Computed values

compound & symmetry & functional & result \\
\hline
Ba₂Sn₂Se₃Te₃ & Cm & SCAN & DOS within ~0.2 eV of E$_F$ 0.163 states/eV per atom \\
PbSi$_5$N$_8$ & #166 & GGA-PBE & lowest zone-center optical phonon frequency (negative if imaginary) 120.7 cm-1 \\